Q: What does r²SCAN give for hexagonal AlC2SV4 (P-6m2)?
A: The density of states at the Fermi level is 0.65 per eV per atom.

Task: estimate the r²SCAN result for Sc6PtGe2Se3 (C2/m).
Answer: density of states at the Fermi level 0.44 per eV per atom

Q: What does r²SCAN give for trigonal IrMgSiZn (P-3m1)?
A: The density of states at the Fermi level is 0.16 per eV per atom.

Q: What does r2SCAN+rVV10 give for orthorhombic Ba2GaS5Sn (Cmc21)?
A: The density of states at the Fermi level is 0.32 per eV per atom.

Q: What does r²SCAN give for monoclinic Cu2Ga3La2 (C2/m)?
A: The density of states at the Fermi level is 0.57 per eV per atom.

Q: What does r2SCAN+rVV10 give for monoclinic FeNbRbTe3 (P21/m)?
A: The density of states at the Fermi level is 0.056 per eV per atom.

Q: What does r²SCAN give for orthorhombic Be6Cu6Ti (Immm)?
A: The density of states at the Fermi level is 0.47 per eV per atom.

Task: estimate the r²SCAN result for orthorhombic O6Pd3Sc (Cmmm).
Answer: density of states at the Fermi level 0.26 per eV per atom

Q: What does r²SCAN give for tetragonal Co4Ge6Zn (I-42m)?
A: The density of states at the Fermi level is 0.23 per eV per atom.

Task: estimate the r²SCAN result for cubic AuPdTa6 (Pm-3).
Answer: density of states at the Fermi level 1.47 per eV per atom

Q: What does r²SCAN give for tetragonal Hf2MoSb (P4/mmm)?
A: The density of states at the Fermi level is 0.55 per eV per atom.

Q: What does r²SCAN give for cubic Fe4PdW (F-43m)?
A: The density of states at the Fermi level is 0.69 per eV per atom.

Q: What does r²SCAN give for tetragonal Cu2Hf2Zn (P4/mbm)?
A: The density of states at the Fermi level is 0.58 per eV per atom.

Task: estimate the r²SCAN result for NbNiB3 (Cmcm).
Answer: density of states at the Fermi level 0.45 per eV per atom

Task: estimate the r²SCAN result for orthorhombic Ca5In6Y (Immm).
Answer: density of states at the Fermi level 0.47 per eV per atom

Task: estimate the r²SCAN result for Ti2Fe3Sn (P63/mmc).
Answer: density of states at the Fermi level 0.46 per eV per atom